DFT results

When Mn on Si's site in 3C-SiC [F-43m] (3C polytype, charge +1, spin 1, about Td symmetry, nucleus: Mn with 4 C at 1.92 Å, part of the defect and with the most spin) is calculated with hybrid DFT (HSE06) (remark: transition-metal guests' couplings missed their lab check; may be spin-contaminated; the orbital term is left out, and may be large), the smallest-magnitude principal value of the ⁵⁵Mn hyperfine tensor is -65.5 MHz, the ⁵⁵Mn A-tensor principal component (middle by magnitude) is -65.5 MHz, the ⁵⁵Mn hyperfine matrix eigenvalue with the largest absolute value is -65.5 MHz and the core-polarisation part of the ⁵⁵Mn Fermi contact term is -344 MHz.